At the DFT (r2SCAN) level, LaYO3 (space group Imma) shows an electron effective mass of 0.84 m₀.

At the hybrid DFT (HSE06) level, Cu3KRb2Sb2 (space group R-3m) (remark: doubtful: it includes the strain energy of another functional's geometry) shows an enthalpy of formation of -0.30 eV atom⁻¹.

At the vdW-DF3-opt2 level, LaCoGeN (space group P4/nmm) shows a density of states within about 0.2 eV of the Fermi energy of 0.500 states/eV per atom.

According to DFT (r2SCAN), GaMgPd4Zn2 (space group Cmmm) has an average volume per atom of 14.4 A^3/atom.